DFT results

the VCo$_{3}$Ga$_{2}$(101) surface in P4/mmm (10.4 Å film) was studied in r2SCAN, where its work function equals 4.23 eV.

the Nb$_{4}$Rh(11$\bar{2}$0) surface in R$\bar{3}$m (9.1 Å film) was studied in HISS, where its work function equals 4.45 eV.

Within HSE06, the Y$_{2}$FeC$_{2}$(001) surface in C2/m (5.6 Å film) (remark: doubtful) is found to have a work function of 2.38 eV.

Within r2SCAN, the (010) surface of BaIn4Sb2 in C2/m (12.7 Å film) is found to have a work function of 3.84 eV.

Within HSE06, the Ru$_{4}$Ir(10$\bar{1}$1) surface in R$\bar{3}$m (6.9 Å film) is found to have a work function of 4.68 eV.

Within HSE12s, a free-standing 2D crystal of Sb$_{3}$Se$_{4}$ in R$\bar{3}$m (2 layers) (remark: doubtful) is found to have a work function of 4.56 eV.

the AgInSn$_{3}$(001) surface in C2/m (5.8 Å film) was studied in HSE06 (remark: doubtful), where its work function equals 4.24 eV.

the VPt$_{5}$Ni$_{6}$(001) surface in Immm (5.6 Å film) was studied in PBEsol, where its work function equals 5.30 eV.

Within HISS, the HfNi$_{2}$Si$_{2}$(100) surface in P4/nmm (5.5 Å film) is found to have a work function of 4.68 eV.

A (110) film of RhPt4 (about 9 Å thick ({210} on the underlying cubic axes)) was studied in PBEsol+SOC, where its work function equals 5.35 eV.

the B27 titanium monosilicide(110) surface (9.5 Å film) was studied in MGGAC, where its work function equals 4.13 eV.

A (110) thin film of LaIn (about 14 Å thick, with Cd for the outermost In) was studied in AM05, where its work function equals 2.37 eV.